Computed values

Formula & Symmetry & Case & Theory & Result \\
\hline
Cu$_{3}$Ir & Pnma, no. 62 & - & DFT-r2SCAN & theoretical density 12.87 g/cm³; E$_{hull}$ (compound itself excluded from the hull) 32 meV atom⁻¹; cohesive energy E$_{c}$ 4.67 eV per atom; total DOS at the Fermi energy 0.41 per eV per atom \\
Pd4Al3Ge & R3 & - & DFT-r2SCAN & cell volume per atom 14.6 Å³/atom \\
MgHgCd2Te4 & I-4 & - & r²SCAN+rVV10 & theoretical density 5.81 g/cm³; E$_{hull}$ (compound itself excluded from the hull) 8 meV atom⁻¹; cohesive energy E$_{c}$ 2.45 eV per atom \\
CuHg2InS4 & I-4 & - & DFT-r2SCAN & formation energy per atom -0.43 eV per atom \\
Mn$_{3}$Ni & Pmm2, no. 25 & - & DFT-r2SCAN & shear modulus 46 GPa; Young modulus 120 GPa \\
CeGeTi & I4/mmm, no. 139 & - & DFT-r2SCAN & shear modulus 48 GPa; Young modulus 119 GPa \\
M-type LuTaO4 & C2/c & (010) surface & DFT-r2SCAN & ionization energy 8.03 eV \\
Ba$_{6}$O$_{8}$Zr & Fm$\bar{3}$m, no. 225 & - & DFT-r2SCAN & shear modulus 41 GPa; Young modulus 106 GPa \\